DFT results

| formula | case | theory | remark | result |
|---|---|---|---|---|
| amorphous Ga-Zn mixed oxide with a molar Ga-to-Zn ratio of 5:1 | O atom (bonded to 3 Ga and 1 Zn; 3.32 Å from the defect) at interstitial H (charge -1; as a hydroxyl; nearest metals Ga at 2.4 Å, Zn at 2.5 Å, Zn at 2.5 Å, Ga at 2.6 Å and Ga at 2.7 Å) | DFT-r2SCAN | such values missed their lab check; a learned potential made the glass; metals trap two of the electrons; includes a lasting rearrangement of the glass | oxygen-17 quadrupolar coupling C_Q -3.65 MHz; asymmetry parameter of the nuclear quadrupole interaction 0.61 |
| amorphous In-Ga-Zn oxide (In:Ga:Zn = 1:4:1) | O atom (bonded to 2 In and 1 Ga at 1.86 to 2.16 Å), defect-free, quenched sample 7 | DFT-r2SCAN | such values missed their lab check; a learned potential made the glass | oxygen-17 quadrupolar coupling C_Q 5.54 MHz; asymmetry parameter of the nuclear quadrupole interaction 0.51 |
| amorphous In-Zn mixed oxide with a molar In-to-Zn ratio of 2:1 | O atom (bonded to 3 In and 2 Zn; to 3 In and 1 Zn without the defect; 3.93 Å from the defect) at an O vacancy (charge +2; the missing O was bonded to 2 In and 2 Zn; nearest metals Zn at 2.0 Å, In at 2.2 Å, Zn at 2.3 Å, In at 2.4 Å and In at 3.6 Å) | HSE06 on r2SCAN geometries | such values missed their lab check; a learned potential made the glass; includes a lasting rearrangement of the glass | oxygen-17 quadrupolar coupling C_Q -1.83 MHz |
| amorphous In-Zn oxide (In:Zn = 5:1) | O atom (bonded to 4 In; 3.69 Å from the defect) at an O vacancy holding one H (charge +1; as H on metal; the missing O was bonded to 3 In and 1 Zn; nearest metals In at 1.8 Å, In at 2.0 Å, Zn at 2.2 Å, In at 2.4 Å and In at 3.4 Å) | HSE06 on r2SCAN geometries | such values missed their lab check; a learned potential made the glass; includes a lasting rearrangement of the glass | oxygen-17 quadrupolar coupling C_Q 2.90 MHz |
| amorphous In-Ga mixed oxide with a molar In-to-Ga ratio of 1:1 | O atom (bonded to 1 In and 2 Ga; 1.79 Å from the defect) at an O vacancy with one H 2.4 Å away (charge -1; as H on metal; the missing O was bonded to 1 In and 2 Ga; the metals nearest to the vacant site are Ga at 1.3 Å, In at 1.9 Å, Ga at 2.2 Å, Ga at 3.6 Å and In at 3.6 Å) | DFT-r2SCAN | such values missed their lab check; a learned potential made the glass; metals trap two of the electrons, and in HSE06 such forms are almost never as stable as charge +1 | oxygen-17 quadrupolar coupling C_Q 5.27 MHz; asymmetry parameter of the nuclear quadrupole interaction 0.68 |
| amorphous In-Ga mixed oxide with a molar In-to-Ga ratio of 1:2 | O atom (bonded to 2 In and 1 Ga; 3.76 Å from the defect) at interstitial H (charge +1; as a hydroxyl; nearest metals Ga at 2.4 Å, In at 2.8 Å, Ga at 2.8 Å, In at 3.0 Å and Ga at 3.1 Å) | LAK on r2SCAN geometries | such values missed their lab check; a learned potential made the glass | oxygen-17 quadrupolar coupling C_Q 4.93 MHz |
| amorphous In-Ga mixed oxide with a molar In-to-Ga ratio of 1:5 | O atom (bonded to 3 Ga; 3.16 Å from the defect) at interstitial H (charge -1; as a hydroxyl; nearest metals Ga at 2.6 Å, In at 2.7 Å, Ga at 2.8 Å, Ga at 2.9 Å and Ga at 3.2 Å) | HSE06 on r2SCAN geometries | such values missed their lab check; a learned potential made the glass; metals trap two of the electrons, and in HSE06 such forms are almost never as stable as charge +1; includes a lasting rearrangement of the glass | oxygen-17 quadrupolar coupling C_Q 5.72 MHz |
| amorphous Ga-Zn oxide (Ga:Zn = 1:2) | O atom (bonded to 4 Zn at 1.93 to 2.03 Å), defect-free, quenched sample 5 | DFT-r2SCAN | such values missed their lab check; a learned potential made the glass | oxygen-17 quadrupolar coupling C_Q 1.78 MHz; asymmetry parameter of the nuclear quadrupole interaction 0.30 |
| glassy In2O3 | O atom (bonded to 4 In; 3.76 Å from the defect) at interstitial H (charge +1; as a hydroxyl; nearest metals In at 2.6 Å, In at 2.6 Å, In at 2.6 Å, In at 2.7 Å and In at 2.8 Å) | LAK on r2SCAN geometries | such values missed their lab check; a learned potential made the glass | oxygen-17 quadrupolar coupling C_Q 4.88 MHz |
| amorphous In-Ga-Zn oxide (In:Ga:Zn = 2:1:3) | O atom (neighbours In at 2.05 Å (which has 6 O), In at 2.07 Å (6 O), In at 2.29 Å (5 O), In at 2.50 Å (4 O); 3.19 Å from the defect) at an O vacancy holding one H (charge -1; as H on metal; the missing O was bonded to 2 In and 2 Zn; nearest metals In at 1.4 Å, In at 2.3 Å, Zn at 2.4 Å, Zn at 3.1 Å and Zn at 3.1 Å) | LAK on r2SCAN geometries | such values missed their lab check; a learned potential made the glass; it may ionize in a larger cell; metals trap two of the electrons, and in HSE06 such forms are almost never as stable as charge +1 | oxygen-17 quadrupolar coupling C_Q 3.48 MHz; asymmetry parameter of the nuclear quadrupole interaction 0.41 |
| amorphous oxide with a metal composition of In:Ga:Zn = 2:1:2 | O atom (bonded to 3 In; 3.69 Å from the defect) at interstitial H (charge +1; as a hydroxyl; nearest metals In at 2.6 Å, Zn at 2.7 Å, In at 2.7 Å, Ga at 2.7 Å and In at 3.0 Å) | HSE06 on r2SCAN geometries | such values missed their lab check; a learned potential made the glass | oxygen-17 quadrupolar coupling C_Q 4.65 MHz |
| amorphous In-Zn mixed oxide with a molar In-to-Zn ratio of 1:1 | O atom (bonded to 2 In and 2 Zn at 2.02 to 2.17 Å), quenched structure 5, no defects | DFT-r2SCAN | such values missed their lab check; a learned potential made the glass | oxygen-17 quadrupolar coupling C_Q 2.10 MHz; asymmetry parameter of the nuclear quadrupole interaction 0.57 |
| amorphous oxide with a metal composition of In:Ga:Zn = 3:2:1 | O atom (bonded to 1 In, 1 Ga and 1 Zn; 2.04 Å from the defect) at interstitial H (charge +1; as a hydroxyl; nearest metals Zn at 2.3 Å, Ga at 2.4 Å, In at 2.6 Å, Ga at 3.0 Å and In at 3.0 Å) | LAK on r2SCAN geometries | such values missed their lab check; a learned potential made the glass | oxygen-17 quadrupolar coupling C_Q -4.09 MHz |
| amorphous oxide with a metal composition of In:Ga:Zn = 3:1:2 | O atom (bonded to 2 In and 1 Ga; 2.56 Å from the defect) at an O vacancy (charge +2; the missing O was bonded to 4 In; nearest metals In at 2.3 Å, In at 2.4 Å, In at 2.5 Å, In at 2.6 Å and Ga at 3.5 Å) | DFT-r2SCAN | such values missed their lab check; a learned potential made the glass | oxygen-17 quadrupolar coupling C_Q 5.67 MHz; asymmetry parameter of the nuclear quadrupole interaction 0.58 |
| amorphous In-Ga-Zn oxide (In:Ga:Zn = 4:1:1) | O atom (bonded to 2 In and 1 Ga; 2.10 Å from the defect) at interstitial H (charge -1; as a hydroxyl; nearest metals Zn at 2.4 Å, In at 2.7 Å, In at 3.1 Å, Ga at 3.1 Å and Ga at 3.2 Å) | DFT-r2SCAN | such values missed their lab check; a learned potential made the glass; it may ionize in a larger cell; metals trap two of the electrons, and in HSE06 such forms are almost never as stable as charge +1; includes a lasting rearrangement of the glass | oxygen-17 quadrupolar coupling C_Q 3.41 MHz; asymmetry parameter of the nuclear quadrupole interaction 0.30 |
| amorphous In-Ga mixed oxide with a molar In-to-Ga ratio of 2:1 | O atom (bonded to 1 In and 2 Ga; 3.32 Å from the defect) at interstitial H (charge -1; as a hydroxyl; nearest metals In at 2.4 Å, In at 2.5 Å, In at 2.5 Å, In at 2.9 Å and Ga at 3.2 Å) | HSE06 on r2SCAN geometries | such values missed their lab check; a learned potential made the glass; it may ionize in a larger cell; metals trap two of the electrons, and in HSE06 such forms are almost never as stable as charge +1; includes a lasting rearrangement of the glass | oxygen-17 quadrupolar coupling C_Q 5.82 MHz |
| amorphous In-Ga oxide (In:Ga = 3:1) | O atom (bonded to 3 In; 3.38 Å from the defect) at an O vacancy (charge 0; the missing O was bonded to 3 In and 1 Ga; nearest metals In at 1.8 Å, In at 2.0 Å, Ga at 2.1 Å, In at 2.7 Å and Ga at 3.7 Å) | HSE06 on r2SCAN geometries | such values missed their lab check; a learned potential made the glass; it may ionize in a larger cell | oxygen-17 quadrupolar coupling C_Q 4.76 MHz |
| amorphous In-Zn mixed oxide with a molar In-to-Zn ratio of 1:3 | O atom (bonded to 2 In and 1 Zn; 2.92 Å from the defect) at an O vacancy holding one H (charge -1; as H on metal; the missing O was bonded to 3 In and 1 Zn; nearest metals Zn at 1.8 Å, In at 1.9 Å, Zn at 2.0 Å, In at 2.8 Å and In at 3.7 Å) | HSE06 on r2SCAN geometries | such values missed their lab check; a learned potential made the glass; it may ionize in a larger cell; metals trap two of the electrons, and in HSE06 such forms are almost never as stable as charge +1; includes a lasting rearrangement of the glass | oxygen-17 quadrupolar coupling C_Q 4.54 MHz |
| amorphous Ga2O3 | O atom (bonded to 3 Ga; 3.34 Å from the defect) at interstitial H (charge -1; as a hydroxyl; nearest metals Ga at 2.4 Å, Ga at 2.6 Å, Ga at 2.6 Å, Ga at 2.7 Å and Ga at 2.8 Å) | DFT-r2SCAN | such values missed their lab check; a learned potential made the glass; metals trap two of the electrons; includes a lasting rearrangement of the glass | oxygen-17 quadrupolar coupling C_Q 4.89 MHz; asymmetry parameter of the nuclear quadrupole interaction 0.11 |
| amorphous In-Zn mixed oxide with a molar In-to-Zn ratio of 1:5 | O atom (bonded to 1 In and 3 Zn; 2.28 Å from the defect) at interstitial H (charge +1; as a hydroxyl; nearest metals Zn at 2.4 Å, Zn at 2.4 Å, Zn at 2.5 Å, Zn at 2.8 Å and Zn at 2.8 Å) | LAK on r2SCAN geometries | such values missed their lab check; a learned potential made the glass | oxygen-17 quadrupolar coupling C_Q -2.64 MHz |
| amorphous oxide with a metal composition of In:Ga:Zn = 1:1:2 | O atom (bonded to 3 In and 1 Zn at 1.95 to 2.29 Å), quenched structure 7, no defects | HSE06 on r2SCAN geometries | such values missed their lab check; a learned potential made the glass | oxygen-17 quadrupolar coupling C_Q 2.02 MHz |
| amorphous In-Ga-Zn oxide (In:Ga:Zn = 4:2:3) | O atom (bonded to 2 In and 1 Ga; to 1 In, 1 Ga and 1 Zn without the defect; 3.29 Å from the defect) at an O vacancy (charge +2; the missing O was bonded to 1 In, 1 Ga and 1 Zn; nearest metals In at 2.3 Å, Zn at 2.7 Å, Zn at 2.7 Å, Ga at 3.2 Å and Ga at 3.4 Å) | HSE06 on r2SCAN geometries | such values missed their lab check; a learned potential made the glass; includes a lasting rearrangement of the glass | oxygen-17 quadrupolar coupling C_Q 5.63 MHz |
| amorphous oxide with a metal composition of In:Ga:Zn = 1:2:1 | O atom (bonded to 2 In, 1 Ga and 1 Zn; 2.68 Å from the defect) at an O vacancy (charge 0; the missing O was bonded to 2 In and 1 Ga; nearest metals Zn at 1.5 Å, Ga at 1.8 Å, In at 2.2 Å, In at 2.4 Å and In at 3.7 Å) | DFT-r2SCAN | such values missed their lab check; a learned potential made the glass; the sign means little, as η is near 1 | oxygen-17 quadrupolar coupling C_Q -4.02 MHz; asymmetry parameter of the nuclear quadrupole interaction 0.92 |
| amorphous In-Ga-Zn oxide (In:Ga:Zn = 1:1:4) | O atom (bonded to 1 In, 1 Ga and 1 Zn; 2.79 Å from the defect) at an O vacancy with one H 3.0 Å away (charge -1; as H on metal; the missing O was bonded to 1 In and 2 Zn; the metals nearest to the vacant site are In at 1.5 Å, Zn at 1.7 Å, Zn at 2.6 Å, Ga at 3.1 Å and Zn at 3.1 Å) | DFT-r2SCAN | such values missed their lab check; a learned potential made the glass; metals trap two of the electrons, and in HSE06 such forms are almost never as stable as charge +1 | oxygen-17 quadrupolar coupling C_Q 4.18 MHz; asymmetry parameter of the nuclear quadrupole interaction 0.43 |
| amorphous oxide with a metal composition of In:Ga:Zn = 1:3:2 | O atom (bonded to 1 In, 1 Ga and 1 Zn; 3.07 Å from the defect) at an O vacancy holding one H (charge +1; as H on metal; the missing O was bonded to 2 In and 1 Ga; nearest metals In at 1.9 Å, In at 2.1 Å, Ga at 2.8 Å, Zn at 3.3 Å and Ga at 3.4 Å) | DFT-r2SCAN | such values missed their lab check; a learned potential made the glass | oxygen-17 quadrupolar coupling C_Q -4.08 MHz; asymmetry parameter of the nuclear quadrupole interaction 0.75 |
| amorphous oxide with a metal composition of In:Ga:Zn = 5:1:6 | O atom (bonded to 3 In and 1 Zn at 2.01 to 2.36 Å), quenched structure 7, no defects | HSE06 on r2SCAN geometries | such values missed their lab check; a learned potential made the glass | oxygen-17 quadrupolar coupling C_Q -1.72 MHz |
| amorphous oxide with a metal composition of In:Ga:Zn = 5:1:3 | O atom (bonded to 2 In and 1 Zn at 2.02 to 2.05 Å), quenched structure 5, no defects | HSE06 on r2SCAN geometries | such values missed their lab check; a learned potential made the glass; the sign means little, as η is near 1 | oxygen-17 quadrupolar coupling C_Q 4.31 MHz |
| amorphous In-Ga-Zn oxide (In:Ga:Zn = 2:1:1) | O atom (bonded to 3 In and 1 Ga; to 3 In, 1 Ga and 1 Zn without the defect; 3.53 Å from the defect) at an O vacancy holding two H (charge +2; as one H on metal and a hydroxyl; the missing O was bonded to 1 In, 2 Ga and 1 Zn; nearest metals Ga at 1.7 Å, Zn at 2.0 Å, In at 2.2 Å, Ga at 2.9 Å and In at 3.8 Å) | HSE06 on r2SCAN geometries | such values missed their lab check; a learned potential made the glass | oxygen-17 quadrupolar coupling C_Q 2.27 MHz |
| amorphous InGaZnO4 of low density (5.24 g/cm³) | O atom (bonded to 2 In and 1 Zn; 2.90 Å from the defect) at an O vacancy with one H 2.5 Å away (charge -1; as H on metal; the missing O was bonded to 2 In and 2 Zn; the metals nearest to the vacant site are In at 1.7 Å, Zn at 1.8 Å, In at 2.1 Å, Zn at 2.3 Å and Ga at 3.4 Å) | LAK on r2SCAN geometries | such values missed their lab check; a learned potential made the glass; it may ionize in a larger cell; metals trap two of the electrons, and in HSE06 such forms are almost never as stable as charge +1 | oxygen-17 quadrupolar coupling C_Q 5.32 MHz |
| amorphous oxide with a metal composition of In:Ga:Zn = 3:1:1 | O atom (bonded to 3 In and 1 Ga; 2.66 Å from the defect) at an O vacancy with one H 2.8 Å away (charge -1; as H on metal; the missing O was bonded to 3 In; the metals nearest to the vacant site are In at 1.6 Å, In at 1.8 Å, In at 2.3 Å, In at 3.2 Å and Ga at 3.6 Å) | DFT-r2SCAN | such values missed their lab check; a learned potential made the glass; it may ionize in a larger cell; metals trap two of the electrons, and in HSE06 such forms are almost never as stable as charge +1 | oxygen-17 quadrupolar coupling C_Q 2.52 MHz; asymmetry parameter of the nuclear quadrupole interaction 0.52 |
| amorphous oxide with a metal composition of In:Ga:Zn = 1:3:6 | O atom (bonded to 2 In and 2 Zn; 3.58 Å from the defect) at interstitial H (charge -1; as a hydroxyl; nearest metals Zn at 2.6 Å, Zn at 2.6 Å, Zn at 2.6 Å, Ga at 2.6 Å and Zn at 2.8 Å) | LAK on r2SCAN geometries | such values missed their lab check; a learned potential made the glass; it may ionize in a larger cell; metals trap two of the electrons, and in HSE06 such forms are almost never as stable as charge +1; includes a lasting rearrangement of the glass | oxygen-17 quadrupolar coupling C_Q -1.75 MHz |
| amorphous Ga-Zn oxide (Ga:Zn = 1:1) | O atom (bonded to 2 Ga and 1 Zn at 1.80 to 1.96 Å), defect-free, quenched sample 5 | HSE06 on r2SCAN geometries | such values missed their lab check; a learned potential made the glass | oxygen-17 quadrupolar coupling C_Q 5.11 MHz |